[DFT-r2SCAN] monoclinic C12H12NO2P in P21: r2SCAN E_g w/o SOC = 3.92 eV
[DFT-r2SCAN] tetragonal Pd4CuGaAs in P4/mmm: unscreened free-carrier plasma energy ħω_p = 5.22 eV, unscreened plasma energy (minimum over polarisation directions) = 4.75 eV, LSPR quality factor −ε′/ε″ (λ = 633 nm) = 0.26, solar absorptance of an opaque sample = 38 %, T_lum (film thickness 10 nm) = 25 %, width of the hyperbolic region = 0.00 eV
[DFT-r2SCAN] orthorhombic CaRhGe2 in Immm: width of the hyperbolic region = 0.00 eV, mean imaginary dielectric constant ε₂ due to interband transitions at wavelengths of 800 to 2500 nm = 36
[r2SCAN+rVV10] monoclinic K3PaPu2Se6 in C2/m: mean atoms-in-molecules (AIM) charge on K = 0.80 e, mean atoms-in-molecules (AIM) charge on Pa = 2.07 e, mean atoms-in-molecules (AIM) charge on Pu = 1.62 e, mean atoms-in-molecules (AIM) charge on Se = -1.28 e